We ran r²SCAN+rVV10 on a surface O atom (bonded to 3 In, and to Sn of the adsorbate; 0.6 Å below the adsorbate-free surface's top heavy atom) beside the adsorbed product of the step O-Sn(NMe2)3* + H2O → O-Sn(NMe2)2(OH)* + HNMe2 (earlier: Sn(NMe2)4 binds at O-H and loses NMe2 as HNMe2) on hydroxylated cubic bixbyite In2O3(111) (3.4 bridging OH/nm²) (adsorbed at a surface density of 0.56 × 10¹⁴ per cm²) (remark: the product may have lower forms) and found that its min. O-In bond distance is 2.12 Å, its O-In bond length (max) is 2.33 Å and its r(O_surf–Sn_ads) is 2.18 Å.